GW (G0W0 from PBE) gives GeSiO$_{4}$ (space group Cmmm, #65) (-1% biaxial strain in the (100) plane) a calculated band gap E$_{g}$ of 5.88 eV.